Calculated properties

r²SCAN+rVV10 run on TaSiI3Cl5 (Pm, monoclinic) finished: V/N = 34.2 Å³/atom
r²SCAN+U run on CrK2O3 (Cmc21, orthorhombic) finished: V/N = 18.2 Å³/atom